First-principles data

Formula  Symmetry  Case  expt.  Functional  Remark  Result
Mg2NiSn  P6_3/mmc, #194  -  -  DFT-r2SCAN  -  mean Mg Bader volume 6.9 Å^3; mean Ni Bader volume 27.9 Å^3; mean Sn Bader volume 30.7 Å^3
Mg2Co6C  Fm-3m  -  -  DFT-r2SCAN  -  density of states at the Fermi level 0.57 per eV per atom
Sn4OS3  Pmn2_1, #31  -  -  r²SCAN+rVV10 shifted to the HSE06 gap  -  long-wavelength refractive index 3.17; ion-clamped dielectric constant 10.0; index of refraction n for 589 nm light 3.98; static electronic birefringence 0.100; birefringence at 589 nm 0.638; direct absorption edge (α = 1 μm⁻¹) 1.79 eV
Hf6NbAl5  Cmmm, #65  -  -  DFT-r2SCAN  -  niobium electric field gradient (Vzz) -8.90 ×10²¹ V/m²; quadrupole asymmetry parameter for niobium 0.76; absolute value of eQV_zz/h at the niobium nucleus 68.8 MHz; highest zero-field quadrupole resonance frequency of the Nb nuclei 10.9 MHz
GdYFe2O6  Pmc21  -  -  r²SCAN+U shifted to the HSE06 gap  -  index of refraction along a at a wavelength of 589 nm 2.25; refractive index for 589 nm light polarised parallel to the b-axis 2.28; refractive index n in the crystallographic c direction at λ = 589 nm 2.30
Zr5InBi3  P6_3/mcm, #193  -  -  DFT-r2SCAN  -  volume-normalised absorption cross-section of a small spherical particle in water over 400–700 nm 15 μm²/μm³; volume-normalised absorption cross-section of a small spherical particle in water over 700–1350 nm 4.8 μm²/μm³
LaRuRhP2  I-4m2, #119  -  -  DFT-r2SCAN  -  occupation n_5d per La atom 2.1; band center ε_5d − EF of occupied La states -2.94 eV; occupation n_4f per La atom 0.2; band center ε_4f − EF of occupied La states -1.90 eV; occupation n_4d per Ru atom 7.4; band center ε_4d − EF of occupied Ru states -3.30 eV
Sr12Au6N  R-3, #148  -  -  DFT-r2SCAN  -  mean Bader charge on strontium atoms 1.24 e; mean Bader charge on gold atoms -2.12 e; mean Bader charge on nitrogen atoms -2.11 e
ordered SnBr0.5Cl1.5  C2/m, #12  -  -  r²SCAN+rVV10  -  hull distance 56 meV atom⁻¹; cohesive energy of the solid 3.13 eV/atom; ρ_calc 3.74 g/cm^3; energy of formation including the spin-orbit interaction -1.062 eV/atom
Sr2PtGa2  C2/m, #12  -  -  DFT-r2SCAN  -  mean Sr Bader volume 21.1 Å^3; mean Pt Bader volume 32.9 Å^3; mean Ga Bader volume 29.5 Å^3
monazite-type PrPO4  -  -  -  DFT-r2SCAN  -  incompressibility 123 GPa
Cu2Au8Al  C2/m  -  -  DFT-r2SCAN  -  cell volume per atom 16.2 A^3/atom
Na2TeO4  P2_1/c, #14  -  Na2TeO4 (phase not stated): formation enthalpy = -313 kcal/mol (298 K)  DFT-r2SCAN  -  enthalpy of formation -1.55 eV/atom
Ti4ZnAl3  P4/mmm, #123  -  -  DFT-r2SCAN  -  incompressibility 118 GPa
Sc2Zn15Ga2  R-3m, #166  -  -  DFT-r2SCAN  -  density of states at the Fermi level 0.24 per eV per atom
Bi6ZrO8(PO4)2  C2, #5  -  -  DFT-r2SCAN  -  zirconium electric field gradient (Vzz) -13.5 ×10²¹ V/m²; quadrupole asymmetry parameter for zirconium 0.25; absolute value of eQV_zz/h at the zirconium nucleus 57.6 MHz; highest zero-field quadrupole resonance frequency of the Zr nuclei 17.1 MHz; phosphorus electric field gradient (Vzz) -4.29 ×10²¹ V/m²; quadrupole asymmetry parameter for phosphorus 0.65
Na5PuO5  C2/m  -  -  r²SCAN+U  -  enthalpy of formation -2.18 eV/atom
VMnCoIr  Pmmm, #47  -  -  DFT-r2SCAN  -  occupation n_3d per V atom 3.9; band center ε_3d − EF of occupied V states -2.51 eV; occupation n_3d per Mn atom 5.6; band center ε_3d − EF of occupied Mn states -2.86 eV; occupation n_3d per Co atom 7.8; band center ε_3d − EF of occupied Co states -2.41 eV
RhNb3Se6  P6_322, #182  -  -  DFT-r2SCAN  -  occupation n_4d per Rh atom 8.1; band center ε_4d − EF of occupied Rh states -3.05 eV; occupation n_4d per Nb atom 4.2; band center ε_4d − EF of occupied Nb states -3.06 eV; occupation n_4p per Se atom 4.3; band center ε_4p − EF of occupied Se states -4.10 eV
K3Pb2USe6  C2/m  -  -  DFT-HSE06  -  calculated minimum vertical gap between the valence and conduction bands 1.91 eV
Mn2Co4Ga2C  I4/mmm  -  -  DFT-r2SCAN  -  m(Mn) 2.64 Bohr magnetons; m(Co) 1.15 Bohr magnetons; m(Ga) -0.08 Bohr magnetons; m(C) -0.22 Bohr magnetons
Sc3Au4Ga4  Immm, #71  -  -  DFT-r2SCAN  -  cell volume per atom 18.1 A^3/atom
RuPtAl2  P4/mmm, #123  -  -  DFT-r2SCAN  -  L* 74; CIE a* -1; color parameter b* 5; CIELAB chroma C* 5
Zr5Al3C  P6_3/mcm, #193  -  -  DFT-r2SCAN  -  real part of the dielectric function at 633 nm -0.58; imaginary part of the dielectric constant at a wavelength of 633 nm 19
BaAu2Ga5  Immm, #71  -  -  DFT-r2SCAN  -  mean Bader charge on barium atoms 1.29 e; mean Bader charge on gold atoms -1.09 e; mean Bader charge on gallium atoms 0.18 e
Y2Ga3Sn3  Pmmm  119Sn Mössbauer spectrum  -  DFT-r2SCAN  -  ⟨δ⟩ relative to CaSnO3 or SnO2 2.21 mm/s
UNiC2  P4/nmm  -  -  DFT-r2SCAN  -  6d-projected local density of states at the Fermi level per eV per uranium atom 0.13; 5f-projected local density of states at the Fermi level per eV per uranium atom 0.80; 3d-projected local density of states at the Fermi level per eV per nickel atom 0.12; 2p-projected local density of states at the Fermi level per eV per carbon atom 0.027
Sr2Pt3O8  R-3m, #166  -  -  DFT-r2SCAN  -  elastic stiffness constant C11 227 GPa; elastic stiffness constant C12 115 GPa; elastic stiffness constant C13 85.0 GPa; elastic stiffness constant C33 152 GPa; elastic stiffness constant C44 29.2 GPa; elastic stiffness constant C14 -10.2 GPa
LaAuAl  Imm2  -  -  DFT-r2SCAN  -  real part of the dielectric function at 633 nm 0.66; imaginary part of the dielectric constant at a wavelength of 633 nm 18
LaAg3Sn2  C2/m  -  -  DFT-r2SCAN  -  mean imaginary part of the interband dielectric function from 800 to 2500 nm 28
Pd5In2Sn  I4/mmm, #139  -  -  DFT-r2SCAN  -  plasma energy ħω_p 6.28 eV; rms Fermi velocity ⟨v_F²⟩^(1/2) 8.07 ×10⁵ m/s; resistivity–mean free path product (ρλ) 10.2 ×10⁻¹⁶ Ω m²; lowest plasma frequency ωp 5.76 eV; largest principal plasma frequency 6.53 eV; product of bulk resistivity and mean free path (ρ0λ) along the optimal axis 9.62 ×10⁻¹⁶ Ω m²
Na3Sm2YS6  C2/m, #12  -  -  DFT-HSE06  4f levels left out  calculated minimum vertical gap between the valence and conduction bands 3.49 eV